DFT results

formula; case; method; IP [eV]
Ta2O5; slab cut parallel to the (010) plane, film thickness ~13 Å; DFT (PBEsol); 5.64